{"formula": "the reaction SiOC(CF3)(CHC(CF3)(O))* → hfac* + Si* on Ir(211)", "case": "hfac: hexafluoroacetylacetonate", "xc": "optB88-vdW//rev-vdW-DF2", "remark": "not checked against measurements", "energy of reaction with all species adsorbed separately [eV]": 0.32}
{"formula": "single O2 molecule in an interstitial position in amorphous 1:5 In-Ga oxide", "case": "at a site beside a void where it rests at charge 0 as a triplet O2 molecule, with O bonded to no metal, and O bonded to no metal, Fermi level at the conduction band minimum, against O2 gas", "xc": "DD-PBE0", "remark": "a learned potential made the glass; not checked against measurements, and a related check on crystals missed; without dispersion; one site in one model; includes a lasting rearrangement of the glass", "charged-state formation energy (q = -1) [eV]": -0.24, "charged-state formation energy (q = -2) [eV]": -1.28}
{"formula": "SiH3 coadsorbed with a pre-existing Cp adlayer (1.9 per nm²) on Ni/Si-terminated NiSi(111)", "case": "1.54 nm² cell", "xc": "rev-vdW-DF2", "q_Bader(ads) [e]": -0.08, "ΔΦ (after minus before adsorption) [eV]": 0.24, "highest harmonic vibrational frequency of the adsorbate [cm⁻¹]": 2124}
{"formula": "monoclinic HfO2", "sg": "P2_1/c", "case": "hydrogen–titanium defect pair (H_{i}–Ti_{Hf}), in its lowest form at each charge", "xc": "r2SCAN", "remark": "not checked against measurements", "lowest principal elastic dipole moment at charge +1 and EF = Ev (positive sign: defect expands the lattice) [eV]": -8.6, "intermediate principal component of the defect elastic dipole in charge state +1, Fermi energy at the valence-band maximum, positive for a defect that expands the host [eV]": -2.0, "highest elastic dipole principal value for the defect with charge +1, Fermi level at the top of the valence band (expansion positive) [eV]": -1.9}
{"formula": "amorphous SiO2 of ordinary density, built by bond switching", "case": "one N2 molecule, at one cell's bottleneck, in a ring of 7 Si and 7 O atoms, centred 2.38 Å from the nearest atom of the undisturbed glass, closest contact N to O 2.53 Å, at the transition state", "xc": "r2SCAN+rVV10", "remark": "the glass is a bond-switching model", "net Bader charge on the molecule [e]": -0.03, "bond length r of the molecule [angstrom]": 1.113, "max. glass-atom displacement [angstrom]": 0.23, "glass strain energy [eV]": 0.23}
{"formula": "Cu", "sg": "Fm-3m", "case": "Ir replacing Cu at the peak of the γ-surface path for a 1/2[1-10] displacement on (110)", "xc": "PBEsol on r2SCAN geometries", "remark": "not checked against measurements", "E_seg at the site nearest the fault plane, negative for binding [eV]": 0.283, "E_seg at the most stable site near the fault, negative for binding [eV]": 0.004}
{"formula": "InGaZnO4 in a low-density amorphous state at 4.75 g/cm³", "case": "O atom (bonded to 2 In, 1 Ga and 1 Zn; 3.34 Å from the defect) at an O vacancy (charge +2; the missing O was bonded to 1 In and 2 Ga; nearest metals In at 2.5 Å, Ga at 2.6 Å, Ga at 2.8 Å, Zn at 3.3 Å and Zn at 3.3 Å)", "xc": "r2SCAN", "remark": "not checked against measurements; a learned potential made the glass; without the cell's charged background, about 0.2 eV higher per unit of positive charge; with the core hole its sign may differ", "initial-state O 1s core-level shift (CLS) from the mean O binding energy in the defect-free film [eV]": 0.26, "O 1s binding energy shift without final-state effects, relative to the same atom in the absence of the defect [eV]": 0.11}
{"formula": "gaseous HfCl(OH)2", "case": "name: chlorodihydroxohafnium", "xc": "ωB97X-D3(BJ)", "zero-point energy [eV]": 0.705, "lowest harmonic vibrational frequency [cm⁻¹]": 56, "highest harmonic frequency ω_max [cm⁻¹]": 4023}
{"formula": "layered hexagonal (held flat) Al0.67Sc0.33N with La on 8.33% of the cation sites", "case": "stress-free, one quasi-random Al28Sc16La4N48 cell", "xc": "LDA", "remark": "not checked against measurements", "lattice constant a [angstrom]": 3.498, "lattice constant c [angstrom]": 4.338}
{"formula": "BaF2", "sg": "Fm-3m", "case": "cleavage along the (211) plane, fluorite-type structure, cut between atomic planes 1.26 Å apart, with Ba and F outermost on both sides", "xc": "r2SCAN", "cleavage stress σ at an opening of 0.15 Å (unrelaxed) [GPa]": 4.64, "cleavage stress σ at an opening of 0.3 Å (unrelaxed) [GPa]": 7.30, "cleavage stress σ at an opening of 0.45 Å (unrelaxed) [GPa]": 8.68, "cleavage stress σ at an opening of 0.6 Å (unrelaxed) [GPa]": 9.20, "cleavage stress σ at an opening of 0.67 Å (unrelaxed) [GPa]": 9.26, "cleavage stress σ at an opening of 0.8 Å (unrelaxed) [GPa]": 9.13}
{"formula": "AlMe3 adsorbed on Ge(100)-(2×1), with one SH and one H on each dimer, and every SH on the same side of the row", "case": "coverage 0.78 per nm², intact", "xc": "r2SCAN+rVV10", "remark": "at best metastable, as a reacted form is lower in r2SCAN+rVV10", "total Bader charge summed over the adsorbate atoms, net of nuclear charge [e]": 0.00, "VL shift upon adsorption [eV]": 0.40}
{"formula": "W(110) (clean surface)", "case": "reaction Hf(MeCp)2Me(OMe) → C14H19HfO* + H* (by C-H scission; Hf(MeCp)2Me(OMe) = methoxo(methyl)bis(methylcyclopentadienyl)hafnium) at a full inhibitor layer of butanethiol (bound by BuSH → C4H9* + S* + ½ H2; 2.7 per nm²), 1.48 nm² cell", "xc": "rev-vdW-DF2//r2SCAN+rVV10", "remark": "not checked against measurements", "transition-state energy relative to the separated reactants [eV]": 0.57, "transition-state energy relative to the adsorbed state [eV]": 1.38, "ETS(inhibited) − ETS(uninhibited), each at its best site [eV]": 2.96, "ΔE_rxn (separated reactants → adsorbed products) [eV]": -0.16}
{"formula": "gaseous InMe2(NHtBu)⁺", "case": "doublet, cation of: (tert-butylamido)dimethylindium", "xc": "ωB97X-D3(BJ)", "distance between the central In atom and a coordinating C atom [angstrom]": 2.100, "r(In-N) [angstrom]": 2.279, "θ_C-In-C [degrees]": 156, "angle between the In–C and In–N bonds [degrees]": 102}
{"formula": "Si(100)-(2×1), with one Cl on each dimer atom", "case": "one impact of a neutral 25 eV Ar atom, incident along the normal, on a line that passes 0.51 Å from Cl 1.9 Å above the top and 0.27 Å from Si at the top, slab at 0 K, depths below the host's highest atom, negative above it", "xc": "r2SCAN molecular dynamics", "remark": "one trajectory, not a mean", "kinetic energy of the target slab 45.9 fs into the simulation [eV]": 18.95, "kinetic energy of the target slab 63.7 fs into the simulation [eV]": 15.32, "kinetic energy of the target slab 87.9 fs into the simulation [eV]": 11.37, "kinetic energy of the target slab 116 fs into the simulation [eV]": 8.58, "kinetic energy of the target slab 200 fs into the simulation [eV]": 8.04, "kinetic energy of the target slab 242 fs into the simulation [eV]": 8.29}
{"formula": "pair of neutral F and Br atoms in vacuum", "case": "lowest electronic state found", "xc": "scalar-relativistic r2SCAN", "HOMO level at 0.15 Å separation [eV]": -4.18, "HOMO level at 0.2 Å separation [eV]": -4.07, "HOMO level at 0.25 Å separation [eV]": -3.61, "HOMO level at 0.3 Å separation [eV]": -4.06, "HOMO level at 0.35 Å separation [eV]": -5.02, "HOMO level at 0.4 Å separation [eV]": -5.38}
{"formula": "diffusion of the Si vacancy along the (131) twin boundary in C54 TiSi2", "case": "with a the shortest axis and c the longest", "xc": "r2SCAN", "remark": "not checked against measurements", "energy change on moving the defect from bulk TiSi2 to the boundary (negative if energetically favourable) [eV]": -1.29}
{"formula": "Ni2SnZr", "sg": "Fm-3m", "case": "r2SCAN structure", "xc": "HSE06 + Boltzmann transport with a constant relaxation time", "remark": "the same calculation in r2SCAN missed its lab check on Hall coefficients for a constant mean free path", "ordinary Hall effect (OHE) coefficient at 295 K (weak field, negative for electrons) [×10⁻¹⁰ m³/C]": 2.42}
{"formula": "amorphous mixed oxide of indium, gallium and zinc in the atomic proportions 1:3:6", "case": "O atom (bonded to 1 Ga and 3 Zn; 3.28 Å from the defect) at an O vacancy holding two H (charge +2; as one H on metal and a hydroxyl; the missing O was bonded to 1 In, 1 Ga and 2 Zn; nearest metals Ga at 1.9 Å, Zn at 2.0 Å, Zn at 2.2 Å, In at 3.1 Å and Ga at 3.5 Å)", "xc": "r2SCAN", "remark": "not checked against measurements; a learned potential made the glass; without the cell's charged background, about 0.2 eV higher per unit of positive charge; with the core hole its sign may differ", "initial-state O 1s core-level shift (CLS) from the mean O binding energy in the defect-free film [eV]": -0.45, "O 1s binding energy shift without final-state effects, relative to the same atom in the absence of the defect [eV]": -0.02}
{"formula": "NTa", "sg": "P-6m2", "case": "migration of the carbon interstitial, at rest C takes a site of N and pushes that atom out, at the highest saddle for diffusion in three dimensions, C next to 3 Ta and 3 N", "xc": "r2SCAN", "Bader charge on C [e]": -1.13, "QTAIM atomic basin volume of C [Å^3]": 8.0}
{"formula": "isolated slab with 2 metal-atom layers built from bulk ferroelectric Pca21 ZrO2 in the (001) orientation", "case": "polar axis c, with 1 × (OH⁻ added on the positive face and H⁺ added on the negative face) per 27 Å² cell", "xc": "PBEsol on r2SCAN+rVV10 geometries", "remark": "not checked against measurements; it may have no barrier to the lower form; rough, as the bare film leaves this phase; only metastable", "E(products) − E(reactants) per pair of charges put on the faces when the bare slab takes up H2O [eV]": -0.750}
{"formula": "Si3Ge (P-4m2) with As on 2.08% of the Si sites (7.5×10²⁰ cm⁻³)", "case": "ordered alloy, periodic array of neutral dopants, site beside 2 Si and 2 Ge, at the undoped r2SCAN lattice, site symmetry mm2, no spin-orbit coupling", "xc": "r2SCAN", "remark": "the same calculation in HSE06 missed its lab check; another form is close in energy, and other methods may prefer it; the sampled k-points may miss some valleys", "conductivity effective mass of the undoped host with an equal electron concentration in jellium [m_0]": 0.444, "unscreened free-carrier plasma energy of the undoped crystal with as many electrons and a uniform neutralising background [eV]": 1.53}
{"formula": "perovskite SrTiO3:La,Al (4 La_Sr + 4 Al_Ti per 8 f.u.)", "case": "one quasi-random cell, stress-free, space group Cc, pseudocubic axes a ≤ b ≤ c", "xc": "PBEsol", "remark": "not checked against measurements; omits the quantum motion that keeps real SrTiO3 non-polar; includes local shifts around the defects", "avg. Ti polar shift ∥ a [angstrom]": 0.009, "site-averaged Ti polar displacement δb [angstrom]": 0.015, "polar displacement parallel to c averaged over titanium sites [angstrom]": 0.015, "ionic polarization calculated from formal charges [μC/cm²]": 1.4}
{"formula": "water attack on the SiN_x model cluster Si(NH2)2F-NHSiH3 in the aqueous phase with rupture of the Si–N bond", "case": "4 further explicit waters, in pure water, associative path", "xc": "B3LYP-D4/C-PCM", "remark": "this method missed its lab check; ωB97M-V's Si-N barriers are far below those from measured etch rates", "Gibbs energy change at 25 °C on going from the structure at the foot of the ωB97M-V barrier to the one at its top [kJ mol⁻¹]": 58.1}
{"formula": "CC(O)CHCO* → OCCHCO* + C* on Ru(10-11)", "xc": "rev-vdW-DF2", "remark": "not checked against measurements", "energy of reaction with all species adsorbed separately [eV]": -0.85}